First-principles data

a-InGaZnO (In:Ga:Zn = 4:1:1), In atom (bonded to 6 O; 3.95 Å from the defect) at an O vacancy (charge +2; the missing O was bonded to 2 In and 1 Ga; nearest metals In at 2.5 Å, Ga at 2.6 Å, In at 2.6 Å, In at 3.2 Å and In at 3.5 Å)
functional: HSE06 on r2SCAN geometries
remark: such values missed their lab check, which had only other elements; a learned potential made the glass
¹¹⁵In nuclear quadrupole coupling constant (C_Q): 284 MHz

MoP (P-6m2), vanadium diffusion via vacancies, substitutional on the Mo site, paired with V_Mo
functional: r²SCAN
remark: this method missed its lab check
diffusion activation energy at constant vacancy concentration: 3.98 eV

vapor-phase oxidative addition (OA) step RhCl3 + H2O → RhH(OH)Cl3
functional: ωB97X-D3(BJ)
remark: a species has a lower, rearranged form
product O-H distance for the bond that was broken: 2.45 Å
Mayer bond order between the formerly bonded O and H atoms in the product: 0.00
Rh-O distance in the product (new bond): 1.88 Å
MBO(Rh–O) for the new bond in the product: 1.07
Rh-H distance in the product (new bond): 1.50 Å
MBO(Rh–H) for the new bond in the product: 0.90

cleavage of MoO2Cl2* into MoO2Cl* + Cl* on a Mo3Si(110) slab terminated by Si and pre-covered by 7.4 CH3 per nm², surface cell area 1.35 nm²
functional: rev-vdW-DF2
remark: the layer has a lower arrangement that the search missed; the saddle has no imaginary mode on a rigid slab; the surface itself rearranges; the layer rearranges into a higher form than its reference, and a lower one may exist
Mo-Cl bond length in the transition state (breaking bond): 3.81 Å
net QTAIM charge on the adsorbate in the transition state: -2.97 e
ZPE correction to E_a,fwd: -0.01 eV

clean Ge(001)-(2×1) apart from the reaction site, reaction CH3* + H* → CH4(g) (recombinative desorption) at the two atoms of one dimer (Ge-CH3 and Sn-H), 2.56 nm² surface cell
functional: HSE06-D3(BJ)//r2SCAN+rVV10
remark: not checked against measurements; the surface rearranged as it relaxed
overall reaction energy, products separated: 0.49 eV
ΔE_rxn (adsorbed products, before desorption): 0.26 eV
E_des (product): 0.23 eV

a-HfO2/a-Al2O3 stack, O atom (bonded to 3 Al at 1.73 to 1.94 Å; 3.7 Å from the defect's centre; 3.7 Å into the amorphous Al2O3 from the interface) at interstitial H (charge -1; 4.7 Å into the amorphous Al2O3 from the interface) in a stack
functional: PBEsol ΔSCF on HSE06 geometries
remark: atoms' shifts narrowly missed their lab check; one small model of the interface
core-hole screening contribution to the O 1s shift with respect to the same atom in the absence of the defect: -0.04 eV

HfO2 (Pca21), C on O's site next to Ti on Hf's site, charge -1, spin 1/2, on the O site with 3 Hf at a mean 2.10 Å, about C1 symmetry, nucleus: Ti with 1 C at 1.89 Å and 6 O at 2.07 to 2.38 Å, part of the defect, 1.89 Å from the atom with the most spin
functional: PBEsol on HSE06 geometries
remark: this charge is never the stable one; the electron may be partly the host's own
spin-up minus spin-down electron count in the atom's Voronoi cell: 0.126 electrons

bare Mo(110), W atom (bonded to O and 4 Cl, and to 4 Mo of the surface) of intact adsorbed WOCl4, coverage 0.89 per nm²
functional: r2SCAN+rVV10
remark: partly dissociated, with a bond stretched by over 18%; at best metastable, as a reacted form is lower
W-O bond distance: 2.10 Å
shortest W-Cl bond distance: 2.35 Å
length of the longest tungsten–chlorine bond: 2.56 Å
closest W–Mo contact distance to the surface: 2.52 Å
longest W–Mo bond length to the surface: 2.93 Å
vertical distance above the highest heavy atom of the adsorbate-free surface: 2.0 Å

tetragonal (P42/nmc) ZrO2 with Sc on 12.5% of the cation sites and compensating vacancies on 3.12% of the O sites, clamped to the polar phase's (001) plane at -2% biaxial strain, in its own lowest orientation, one quasi-random Zr28Sc4O62 cell
functional: PBEsol
remark: the same calculation in r2SCAN+rVV10 missed its lab check
mean static relative permittivity at constant strain: 38.2
mechanically clamped static dielectric constant in the film's thickness direction, with the fourfold axis in that direction: 22.2
smallest eigenvalue of the static ε_r tensor at zero strain change: 22.2
intermediate principal clamped static permittivity ε^S: 40.8
largest principal static dielectric constant at fixed strain: 51.7

4H-SiC (P6_3mc), F_i–S_C center, 4H polytype, charge +1, on the C site with 4 Si at 1.88 to 1.90 Å, atom: F with 3 Si at 1.91 to 1.93 Å, 1 S at 2.23 Å and 5 C at 2.29 to 2.35 Å, part of the defect
functional: r2SCAN ΔSCF
remark: such values missed their lab check, which had only other elements
ΔE_B(F 1s) relative to F_C (q = +1): -2.08 eV
initial-state term of ΔE_B(F 1s) (reference: F on the C site, defect charge +1): -2.00 eV
final-state screening term in ΔE_B(F 1s) relative to F_C(q = +1): -0.08 eV

F on N's site with added H near the interface of Al2O3 on GaN(0001), 6.2 Å into the GaN from interface 1, the Ga face, (0001), of GaN against Al2O3
functional: r²SCAN
remark: one site in one model; not checked against measurements
ΔE(passivation) with H2 molecules as the source or sink of atoms, for ε_F at midgap in GaN (negative values exothermic): 0.70 eV

uncovered (111) face of copper, Sn atom (bonded to 4 O, and to Cu of the surface) of intact adsorbed Sn(OMe)4, coverage 1.14 × 10¹⁴ cm⁻²
functional: RPBE ΔSCF on r2SCAN+rVV10 geometries
remark: its lab check passed, but had no case like this; partly dissociated, with a bond stretched by over 18%; its calibration, in a metal, may not carry over
E_B(Sn 3d5/2) (E_F = 0, calibrated to one experimental line): 485.41 eV